Calculated properties

HSE gives ordered Ta0.25Nb0.75P [C2] (remark: doubtful: it includes the strain energy of another functional's geometry) a mixing enthalpy with respect to I41md NbP and I41md TaP of -0.961 meV atom⁻¹.
r²SCAN predicts that Ta3NbP4 [C2] has a mixing enthalpy with respect to I41md NbP and I41md TaP of -1.347 meV atom⁻¹.